We ran LAK on r2SCAN geometries on an O atom (bonded to 1 Ga and 3 Zn; 3.91 Å from the defect) at an O vacancy (charge 0; the missing O was bonded to 3 In; nearest metals In at 1.9 Å, In at 1.9 Å, In at 2.3 Å, Zn at 3.5 Å and Zn at 3.5 Å) in amorphous 3:1:2 indium-gallium-zinc oxide (remark: such values missed their lab check; a learned potential made the glass) and found that its oxygen-17 quadrupolar coupling C_Q is -3.30 MHz.
We ran HSE06 on r2SCAN geometries on an O atom (bonded to 2 In, 1 Ga and 1 Zn; 3.42 Å from the defect) at an O vacancy (charge 0; the missing O was bonded to 2 Ga; nearest metals Ga at 1.7 Å, Ga at 1.7 Å, Zn at 2.7 Å, Ga at 2.9 Å and Zn at 3.1 Å) in amorphous 1:4:1 indium-gallium-zinc oxide (remark: such values missed their lab check; a learned potential made the glass) and found that its oxygen-17 quadrupolar coupling C_Q is -3.43 MHz.
When an O atom (bonded to 3 In and 1 Zn; 3.11 Å from the defect) at an O vacancy holding one H (charge +1; as H on metal; the missing O was bonded to 3 In; nearest metals In at 2.0 Å, In at 2.3 Å, In at 2.3 Å, Zn at 3.0 Å and In at 3.4 Å) in a-InZnO (In:Zn = 5:1) is calculated with HSE06 on r2SCAN geometries (remark: such values missed their lab check; a learned potential made the glass; the sign means little, as η is near 1), the oxygen-17 quadrupolar coupling C_Q is 2.86 MHz.
We ran LAK on r2SCAN geometries on an O atom (bonded to 1 Ga and 2 Zn; 3.76 Å from the defect) at interstitial H (charge +1; as a hydroxyl; nearest metals Ga at 2.4 Å, Zn at 2.7 Å, Ga at 2.8 Å, Zn at 2.8 Å and Ga at 3.4 Å) in a-GaZnO (Ga:Zn = 1:1) (remark: such values missed their lab check; a learned potential made the glass) and found that its oxygen-17 quadrupolar coupling C_Q is 4.80 MHz.
We ran r²SCAN on an O atom (bonded to 4 In; 2.80 Å from the defect) at interstitial H (charge -1; as a hydroxyl; nearest metals Ga at 2.5 Å, In at 2.6 Å, In at 2.7 Å, Ga at 2.8 Å and In at 3.5 Å) in a-InGaO (In:Ga = 2:1) (remark: such values missed their lab check; a learned potential made the glass; it may ionize in a larger cell; metals trap two of the electrons, and in HSE06 such forms are almost never as stable as charge +1) and found that its oxygen-17 quadrupolar coupling C_Q is 3.48 MHz and its quadrupolar asymmetry is 0.53.
When an O atom (bonded to 2 In and 2 Zn at 1.94 to 2.10 Å) in a-InZnO (In:Zn = 1:1) (quenched sample no. 6, free of defects) is calculated with r2SCAN with semicore states (remark: such values missed their lab check; a learned potential made the glass), the oxygen-17 quadrupolar coupling C_Q is -2.06 MHz.
When an O atom (bonded to 1 In and 2 Ga; 3.88 Å from the defect) at interstitial H (charge -1; as H on metal; nearest metals Zn at 1.6 Å, Zn at 1.8 Å, Zn at 2.9 Å, In at 3.3 Å and Ga at 3.5 Å) in amorphous 1:2:1 indium-gallium-zinc oxide is calculated with LAK on r2SCAN geometries (remark: such values missed their lab check; a learned potential made the glass; usually not the lowest form at this charge; includes a lasting rearrangement of the glass), the oxygen-17 quadrupolar coupling C_Q is 4.46 MHz.
When an O atom (bonded to 3 Ga; 3.12 Å from the defect) at an O vacancy with one H 3.4 Å away (charge +1; as H on metal; the missing O was bonded to 1 In and 3 Ga; the metals nearest to the vacant site are Ga at 1.8 Å, Ga at 2.0 Å, Ga at 2.2 Å, In at 2.7 Å and Ga at 3.3 Å) in a-InGaO (In:Ga = 1:2) is calculated with r²SCAN (remark: such values missed their lab check; a learned potential made the glass), the oxygen-17 quadrupolar coupling C_Q is 5.54 MHz and the quadrupolar asymmetry is 0.81.
When an O atom (bonded to 2 In and 2 Zn; 1.72 Å from the defect) at interstitial H (charge -1; as a hydroxyl; nearest metals In at 2.3 Å, Zn at 2.5 Å, In at 2.5 Å, In at 2.7 Å and Zn at 3.0 Å) in amorphous 5:1:3 indium-gallium-zinc oxide is calculated with LAK on r2SCAN geometries (remark: such values missed their lab check; a learned potential made the glass; metals trap two of the electrons, and in HSE06 such forms are almost never as stable as charge +1; includes a lasting rearrangement of the glass), the oxygen-17 quadrupolar coupling C_Q is 2.71 MHz.
We ran r²SCAN on an O atom (bonded to 4 In; 2.98 Å from the defect) at an O vacancy holding one H (charge +1; as H on metal; the missing O was bonded to 4 In; nearest metals In at 2.2 Å, In at 2.4 Å, In at 2.6 Å, In at 2.7 Å and Ga at 2.9 Å) in a-InGaO (In:Ga = 3:1) (remark: such values missed their lab check; a learned potential made the glass) and found that its oxygen-17 quadrupolar coupling C_Q is 2.48 MHz and its quadrupolar asymmetry is 0.56.
We ran r²SCAN on an O atom (bonded to 4 Zn; 3.81 Å from the defect) at an O vacancy holding two H (charge +2; as one H on metal and a hydroxyl; the missing O was bonded to 4 Zn; nearest metals Zn at 1.8 Å, Zn at 1.9 Å, Zn at 2.1 Å, Zn at 2.4 Å and Zn at 3.4 Å) in amorphous Ga-Zn oxide (Ga:Zn = 1:2) (remark: such values missed their lab check; a learned potential made the glass) and found that its oxygen-17 quadrupolar coupling C_Q is -1.24 MHz and its quadrupolar asymmetry is 0.70.
When an O atom (bonded to 2 In, 1 Ga and 1 Zn; 3.23 Å from the defect) at interstitial H (charge +1; as a hydroxyl; nearest metals Ga at 2.6 Å, In at 2.7 Å, In at 2.7 Å, Ga at 3.0 Å and Zn at 3.4 Å) in am-InGaZnO4 is calculated with LAK on r2SCAN geometries (remark: such values missed their lab check; a learned potential made the glass; includes a lasting rearrangement of the glass), the oxygen-17 quadrupolar coupling C_Q is -2.56 MHz.
When an O atom (bonded to 1 In and 3 Zn at 1.94 to 2.19 Å) in amorphous In-Ga-Zn oxide (In:Ga:Zn = 2:1:3) (defect-free, quenched sample 6) is calculated with LAK on r2SCAN geometries (remark: such values missed their lab check; a learned potential made the glass), the oxygen-17 quadrupolar coupling C_Q is 1.20 MHz.
We ran LAK on r2SCAN geometries on an O atom (bonded to 4 Zn; 2.75 Å from the defect) at an O vacancy with one H 3.7 Å away (charge -1; as H on metal; the missing O was bonded to 1 In, 1 Ga and 2 Zn; the metals nearest to the vacant site are Zn at 1.6 Å, In at 2.0 Å, In at 2.2 Å, Zn at 2.3 Å and Ga at 3.0 Å) in amorphous In-Ga-Zn oxide (In:Ga:Zn = 4:2:3) (remark: such values missed their lab check; a learned potential made the glass; it may ionize in a larger cell; metals trap two of the electrons, and in HSE06 such forms are almost never as stable as charge +1) and found that its oxygen-17 quadrupolar coupling C_Q is 0.40 MHz.
When an O atom (bonded to 1 In, 1 Ga and 2 Zn; 2.75 Å from the defect) at an O vacancy with one H 2.7 Å away (charge -1; as H on metal; the missing O was bonded to 2 In and 1 Ga; the metals nearest to the vacant site are In at 1.5 Å, Ga at 1.7 Å, In at 2.9 Å, Zn at 3.2 Å and In at 3.3 Å) in amorphous In-Ga-Zn oxide (In:Ga:Zn = 3:1:1) is calculated with HSE06 on r2SCAN geometries (remark: such values missed their lab check; a learned potential made the glass; metals trap two of the electrons, and in HSE06 such forms are almost never as stable as charge +1; includes a lasting rearrangement of the glass), the oxygen-17 quadrupolar coupling C_Q is 3.30 MHz.
We ran LAK on r2SCAN geometries on an O atom (bonded to 2 In and 2 Ga at 1.89 to 2.21 Å) in amorphous 3:2:1 indium-gallium-zinc oxide (quenched sample no. 6, free of defects) (remark: such values missed their lab check; a learned potential made the glass) and found that its oxygen-17 quadrupolar coupling C_Q is 2.01 MHz.